DFT results

rVV10 predicts that C14H10Br4FeS9 (P-1) (under an applied pressure of 2 GPa) has a lattice constant a of 7.321 Å, a lattice constant b of 8.512 Å, a lattice constant c of 19.00 Å, a density of 2.584 g/cm³, a mean distance to the nearest neighbour of 1.478 Å and a shortest distance from Fe to its first shell of neighbours of 2.338 Å.

DFT (r2SCAN) predicts that YCoIr4 (Cmmm) has a lattice constant a of 5.323 Å, a lattice constant b of 8.728 Å, a lattice constant c of 4.226 Å, a density of 15.51 g/cm³, a mean distance to the nearest neighbour of 2.581 Å and a shortest distance from Co to its first shell of neighbours of 2.473 Å.